According to r2SCAN+U, SrMnO2Cl (space group Cmcm, #63) has an average Sr Bader charge of 1.65 e, an average Mn Bader charge of 1.72 e, an average O Bader charge of -1.27 e and an average Cl Bader charge of -0.83 e.

According to r2SCAN, Cs2PaO4 (space group I4/mmm) has an average Cs Bader charge of 0.85 e, an average Pa Bader charge of 2.94 e and an average O Bader charge of -1.16 e.

According to r2SCAN, La5Si3N9 (space group Cmce, #64) has an average La Bader charge of 1.92 e, an average Si Bader charge of 3.15 e and an average N Bader charge of -2.12 e.

According to r2SCAN, CaCu5-type YFe5 has an average Y Bader charge of 1.67 e and an average Fe Bader charge of -0.33 e.

According to r2SCAN+rVV10, ordered Rb1.5Na0.5AuSb (space group Pm, #6) has an average Rb Bader charge of 0.73 e, an average Na Bader charge of 0.82 e, an average Au Bader charge of -0.70 e and an average Sb Bader charge of -0.81 e.

According to r2SCAN, Y3NiAlS7 (space group P63) has an average Y Bader charge of 2.06 e, an average Ni Bader charge of 0.81 e, an average Al Bader charge of 2.36 e and an average S Bader charge of -1.34 e.

According to r2SCAN, FePd4 (space group I4/m, #87) has an average Fe Bader charge of 0.84 e and an average Pd Bader charge of -0.21 e.

According to r2SCAN+rVV10, Pu2Br5 (space group P21/m, #11) has an average Pu Bader charge of 1.72 e and an average Br Bader charge of -0.69 e.

At the r2SCAN level, UCo2Ge2 (space group C2/m, #12) shows an average U Bader charge of 1.56 e, an average Co Bader charge of -0.41 e and an average Ge Bader charge of -0.36 e.

According to r2SCAN, Ca3Pd2Zn4 (space group C2/m, #12) has an average Ca Bader charge of 1.37 e, an average Pd Bader charge of -1.20 e and an average Zn Bader charge of -0.43 e.

At the r2SCAN level, Sc4MgRh5 (space group P4/mmm, #123) shows an average Sc Bader charge of 1.57 e, an average Mg Bader charge of 1.58 e and an average Rh Bader charge of -1.57 e.

According to r2SCAN+rVV10, C15H11ClN2O3 (space group P-1) has an average C Bader charge of 0.35 e, an average H Bader charge of 0.07 e, an average O Bader charge of -1.13 e, an average N Bader charge of -1.22 e and an average Cl Bader charge of -0.24 e.

At the r2SCAN+rVV10 level, C10H17NO6 (space group P21) shows an average C Bader charge of 0.54 e, an average H Bader charge of 0.17 e, an average O Bader charge of -1.18 e and an average N Bader charge of -1.32 e.

According to r2SCAN, BaZn5Ga7 (space group Imm2, #44) has an average Ba Bader charge of 1.16 e, an average Zn Bader charge of -0.03 e and an average Ga Bader charge of -0.14 e.

At the r2SCAN level, Cs2Ti6O13 (space group C2/m) shows an average Cs Bader charge of 0.87 e, an average Ti Bader charge of 2.32 e and an average O Bader charge of -1.21 e.

At the r2SCAN level, Mg2Pt9Ga (space group P4/mmm, #123) shows an average Mg Bader charge of 1.66 e, an average Pt Bader charge of -0.48 e and an average Ga Bader charge of 0.99 e.

According to r2SCAN, Sr2Ni3CuGe2 (space group P3m1) has an average Sr Bader charge of 1.35 e, an average Ni Bader charge of -0.47 e, an average Cu Bader charge of -0.32 e and an average Ge Bader charge of -0.49 e.

According to r2SCAN, Ba2Zn3In2 (space group C2/m) has an average Ba Bader charge of 1.22 e, an average Zn Bader charge of -0.40 e and an average In Bader charge of -0.62 e.

At the r2SCAN level, Sc6Fe2Al (space group Immm, #71) shows an average Sc Bader charge of 1.14 e, an average Fe Bader charge of -2.21 e and an average Al Bader charge of -2.43 e.

At the r2SCAN level, V5Te4 (space group C2/m, #12) shows an average V Bader charge of 0.76 e and an average Te Bader charge of -0.95 e.

According to r2SCAN, La2NiAuC (space group P4/mmm, #123) has an average La Bader charge of 1.53 e, an average Ni Bader charge of -0.18 e, an average Au Bader charge of -1.41 e and an average C Bader charge of -1.47 e.

At the r2SCAN level, Pd2OF3 (space group Pm) shows an average Pd Bader charge of 1.35 e, an average O Bader charge of -0.76 e and an average F Bader charge of -0.65 e.

According to r2SCAN, BaPdSi4 (space group C2/m, #12) has an average Ba Bader charge of 1.23 e, an average Pd Bader charge of -0.78 e and an average Si Bader charge of -0.11 e.

According to r2SCAN+rVV10, HfGeSe4 (space group Cmc21, #36) has an average Hf Bader charge of 1.96 e, an average Ge Bader charge of 0.58 e and an average Se Bader charge of -0.64 e.

At the r2SCAN+rVV10 level, C13H9BrF5N (space group Pc) shows an average C Bader charge of 0.28 e, an average H Bader charge of 0.17 e, an average N Bader charge of -1.14 e, an average Br Bader charge of -0.71 e and an average F Bader charge of -0.68 e.

According to r2SCAN, Sr8RhPt2 (space group C2/m, #12) has an average Sr Bader charge of 0.99 e, an average Rh Bader charge of -2.90 e and an average Pt Bader charge of -2.51 e.

At the r2SCAN level, Ti5ZnSb3 (space group P63/mcm, #193) shows an average Ti Bader charge of 1.09 e, an average Zn Bader charge of -0.90 e and an average Sb Bader charge of -1.51 e.

According to r2SCAN, CeIrH4 (space group C2/c, #15) has an average Ce Bader charge of 1.87 e, an average Ir Bader charge of -0.38 e and an average H Bader charge of -0.37 e.

According to r2SCAN, YSe2 (space group P21/c, #14) has an average Y Bader charge of 1.96 e and an average Se Bader charge of -0.98 e.

At the r2SCAN level, Ta8VC4S8 (space group R-3m, #166) shows an average Ta Bader charge of 1.89 e, an average V Bader charge of 1.37 e, an average C Bader charge of -2.05 e and an average S Bader charge of -1.04 e.

According to r2SCAN, TiAs2 (space group I4/mcm, #140) has an average Ti Bader charge of 1.47 e and an average As Bader charge of -0.74 e.

At the r2SCAN+rVV10 level, NiV2Se4S2 (space group C2/m, #12) shows an average Ni Bader charge of 0.42 e, an average V Bader charge of 1.44 e, an average Se Bader charge of -0.49 e and an average S Bader charge of -0.68 e.